Calculated properties

| Compound | Case | Theory | Remark | Mo 3d5/2 core-level binding energy relative to E_F (calibrated against one experimental peak) [eV] | Mo 3d5/2 core-level shift with respect to the substrate line [eV] | Mo 3d5/2 initial-state shift vs. the substrate line [eV] | Final-state contribution to the Mo 3d5/2 core-level shift relative to the substrate peak [eV] |
|---|---|---|---|---|---|---|---|
| Mo(110) surface with a 1/2 ML (2×1) oxygen overlayer in threefold sites | surface Mo atom (bonded to 2 O and 10 Mo, and to Cl of the adsorbate; 1.1 Å below the adsorbate-free surface's top heavy atom) beside reacted SiHCl3 (split into Cl2HSi (on O) and Cl (on Mo)), adsorbed at a surface density of 0.89 × 10¹⁴ per cm² | r2SCAN ΔSCF on r2SCAN+rVV10 geometries | its lab check passed, but had no case like this; other products may be lower | 228.30 | 0.41 | 0.55 | -0.14 |